Crystal; Theory; Shortest bond from adsorbate Ru to surface Ru [Å]; Shortest bond from adsorbate O to surface Ru [Å]; Ru-O bond length within the adsorbate [Å]
RuO on Ru(10-11); rev-vdW-DF2; 2.41; 2.04; 1.97